- (110) B4 Sc1 W1 surface in Pbam: r2SCAN meta-GGA surface energy per unit area 2.80 J/m²
- (101) Na2 S4 Si1 Zn1 surface in I-4: r2SCAN meta-GGA (remark: perhaps lowered by a distortion) surface energy per unit area 0.41 J/m²